Calculated properties

bare Si(100) p(2x2) slab with tilted dimers, one impact of a neutral 75 eV Ar atom, normal impact, in-plane distance from the aim point 1.79 Å for outermost-layer Si and 0.84 Å for Si at depth 1.4 Å, sample at 0 K, depths referenced to the topmost host atom, negative outward by r²SCAN molecular dynamics (remark: the slab is thin for this impact; one trajectory, not a mean) => depth of the projectile (at 0.7 fs) -3.32 Å, depth of the projectile (at 4.1 fs) -2.67 Å, depth of the projectile (at 7.5 fs) -2.02 Å, depth of the projectile (at 11 fs) -1.37 Å, depth of the projectile (at 14.4 fs) -0.72 Å, depth of the projectile (at 18 fs) -0.08 Å